First-principles data

| crystal | space group | system | theory | remark | result |
|---|---|---|---|---|---|
| ordered Sn0.75Si0.25O2 | Cmmm | - | PBE | - | electron band mass 0.20 m_e |
| Co2Ni | Cm | - | EAM (force field) | - | arithmetic mean of the Voigt and Reuss shear moduli 50.05 GPa; Young's modulus (Voigt–Reuss–Hill average) 138.1 GPa; νH 0.380; polycrystalline longitudinal elastic wave velocity vl 5.498 km s⁻¹; polycrystalline shear wave velocity 2.423 km s⁻¹; Debye temperature from elastic wave velocities 361.1 K |
| AlB3N4 | Imm2 | - | GFN1-xTB (tight binding) | doubtful: it relaxed to a cell whose proportions differ from the given one's by over 8% | V/N 12 Å^3/atom |
| Co7Ni | Pmm2 | +1.5% biaxial strain in the (001) plane | LDA | - | electronic density of states near the Fermi level (within about 0.2 eV) 0.894 states/eV per atom; DOS spin polarization near EF -61.19 %; largest on-site spin moment 1.637 Bohr magnetons |